DFT results

the reaction Rh(acac)3(g) + 9 H2O(g) → Rh(s) + 15 CO(g) + 39/2 H2(g) (acac: acetylacetonate) was studied in ωB97M-V with measured sublimation enthalpies (remark: this method missed its lab check), where its ΔH(298 K) of reaction equals 17.06 eV.

the electron-induced loss of a singly charged chlorine cation from gas-phase ZrCl₂Br leaving neutral ZrClBr and 2 free electrons was studied in ωB97M-V//ωB97X-D3(BJ) (remark: not checked against measurements), where its thermochemical reaction threshold ΔE(0 K) equals 18.24 eV.

Within transition-state theory on rev-vdW-DF2//r²SCAN+rVV10, MoO2Cl2 adsorbed on a full inhibitor layer of acetic acid (bound by AcOH + OH* → C2H3O2* + H2O; 4.5 per nm²), less one molecule per cell, on hydroxylated monoclinic ZrO2(-111), with 4.5 bridging OH per nm² (1.33 nm² cell, gas at 10 Pa) (remark: not checked against measurements; with estimated vibrations) is found to have a log10 of the equilibrium site occupancy (fraction of sites) by the intact molecule at 400 °C, neglecting reactions of -2.3.

A surface Al atom (bonded to 3 O and H; 0.2 Å above the adsorbate-free surface's top heavy atom) beside reacted SiHMe3 (split into C2H7Si (on Al and O) and CH3 (on Al)) on bare alpha-Al₂O₃ (0001) (adsorbed at an areal density of 0.73/nm²) was studied in HSE06 ΔSCF on r²SCAN+rVV10 geometries (remark: its lab check passed, but had no case like this; its calibration, in a metal, may not carry over; other products may be lower), where its Al 2p3/2 core-electron binding energy (CEBE) from the adsorbate-free substrate's vacuum level on a scale anchored to one measured line equals 78.70 eV.

Within binary-encounter-Bethe (BEB) theory on Hartree-Fock orbitals with an ωB97M-V threshold, gaseous BH2(OMe) (name: methoxyborane) (remark: not checked against measurements) is found to have an electron-impact ionization rate constant (Maxwellian EEDF, T_e = 2 eV) of 7.2e-17 m³/s, an electron-impact ionization rate constant (Maxwellian EEDF, T_e = 3 eV) of 7.7e-16 m³/s, an electron-impact ionization rate constant (Maxwellian EEDF, T_e = 5 eV) of 6.2e-15 m³/s and an electron-impact ionization rate constant (Maxwellian EEDF, T_e = 10 eV) of 3.9e-14 m³/s.

wurtzite AlN with 8.33% Mg and 8.33% Ti on the cation sublattice (no applied stress, one SQS realization with cell contents Al₄₀Mg₄Ti₄N₄₈, uniformly poled (one domain)) was studied in LDA (remark: not checked against measurements), where its piezoelectric coefficient e33 equals 2.02 C/m², its piezoelectric coefficient e31 equals -0.67 C/m², its piezoelectric coefficient e15 equals -0.31 C/m² and its e31,f equals -1.50 C/m².

hexagonal SnNi₃ (No. 194) (r²SCAN geometry) was studied in r2SCAN, where its G/A (ballistic) across (0001) equals 0.836 ×10¹⁵ S/m², its G/A (ballistic) across (101̄0) equals 0.440 ×10¹⁵ S/m², its G/A (ballistic) across (112̄0) equals 0.460 ×10¹⁵ S/m² and its G/A (ballistic) across (101̄1) equals 0.676 ×10¹⁵ S/m².

The recoil ejection of O from the surface of rearranged form of α-cristobalite SiO2(101) with NH2 (kick along the outward normal to the O atom, which has 2 O-Si bonds to the surface and lies 2.29 Å below the highest atom, 1.63 nm² cell at 0 K, one trajectory after a recoil of 12.33 eV) was studied in r²SCAN molecular dynamics, where its rise in potential energy 56.78 fs into the simulation equals 10.04 eV, its rise in potential energy 70.28 fs into the simulation equals 9.72 eV and its rise in potential energy 83.78 fs into the simulation equals 9.42 eV.

Experiment gives the (100) surface of Al (Fm-3m) a work function of 4.3 eV (single crystal, (100) face, photoelectric threshold). A (100)-oriented surface of cubic Al (No. 225) (16.0 Å slab model cut between planes separated by 1.99 Å, atomic positions optimized in a (1×1) cell) was studied in r2SCAN, where its work function equals 4.3 eV.

Within scalar-relativistic PBE0, the copper–yttrium neutral-atom pair in isolation (energies in the center-of-mass system, collision at zero impact parameter, lowest state found) (remark: not checked against measurements) is found to have a classical turning point at 1 eV of 1.908 angstrom, a classical turning point at 3 eV of 1.761 angstrom, a classical turning point at 10 eV of 1.523 angstrom, a classical turning point at 30 eV of 1.287 angstrom, a classical turning point at 100 eV of 1.027 angstrom and a classical turning point at 300 eV of 0.807 angstrom.

the reaction W(C6H6)2* + O* → W(cyclo[CCHCHCHCHCH])(C6H6)* + OH* on W(110) was studied in RPBE//rev-vdW-DF2, where its activation energy relative to the separately adsorbed reactants equals 1.38 eV.

Zirconium-site antimony in rhombohedral ordered PbZr₀.₅Ti₀.₅O₃ (No. 160) was studied in r2SCAN, where its nearest-neighbour distance d_NN of Sb (neighbour: O), charge +1 equals 1.95 angstrom and its antimony displacement from the lattice site in the +1 charge state equals 0.14 angstrom.

Within r²SCAN+rVV10, the reaction GeH4(g) → GeH3* + H* (dissociative adsorption) at the two atoms of one dimer (bare Ge and bare Ge) on clean Si₀.₇₅Ge₀.₂₅(001)-(2×1) surface of a layer commensurate with the silicon lattice (−1.0% in-plane strain) (2.36 nm² supercell) (remark: one random arrangement of the alloy) is found to have a Ge-Ge bond length of the newly formed bond in the product of 2.41 angstrom and a H-Ge bond length of the newly formed bond in the product of 1.54 angstrom.

The reaction MoCl5 → MoCl5* (between the inhibitors) at a full inhibitor layer of aniline (bound by aniline → C6H6N* + ½ H2; 4.5 per nm²) on bare TiN(100) (1.78 nm² cell) was studied in rev-vdW-DF2//r²SCAN+rVV10 (remark: not checked against measurements), where its ΔE, separated reactants → adsorbed products equals -1.11 eV.

the zirconium–cesium neutral-atom pair in isolation (lowest electronic state found, relative to the separated-atom limit) was studied in scalar-relativistic LDA (remark: not checked against measurements), where its V(r = 0.8 Å) equals 631.4 eV, its V(r = 0.9 Å) equals 406.4 eV, its V(r = 1 Å) equals 271.8 eV, its V(r = 1.1 Å) equals 185.0 eV, its V(r = 1.2 Å) equals 126.9 eV and its V(r = 1.3 Å) equals 88.15 eV.

Within PBEsol ΔSCF on r²SCAN geometries, an O atom (bonded to 2 Hf at 2.01 to 2.10 Å and 1 Ta at 2.38 Å; 1.8 Å from the defect's centre; 2.2 Å into the amorphous HfO2 from the electrode's outer plane) at an O vacancy (3.8 Å into the amorphous HfO2 from the electrode's outer plane) in a stack of TaN(001)/a-HfO₂/TaN(001) (+4.8 O/nm²) (remark: atoms' shifts narrowly missed their lab check; one small model of the interface; the stack has a lower, rebuilt form; the shift's zero is unsure by a few tenths of an eV) is found to have an O 1s XPS peak shift toward higher binding energy relative to the mean line of defect-free a-HfO₂ at 3–5.5 Å from the metal of -0.05 eV, an O 1s initial-state BE shift relative to the average for atoms between 3 and 5.5 Å from the metal in pristine amorphous HfO₂ of 0.30 eV and a final-state component of the O 1s CLS vs. the mean line in defect-free a-HfO₂ at 3–5.5 Å from the metal of -0.35 eV.